First-principles data

We ran the relaxation of a second structure type (r2SCAN+rVV10) on rhombohedral ordered Hg0.5Cd0.5O (R-3m) and found that its DFT band gap in the chalcopyrite structure is 0.00 eV.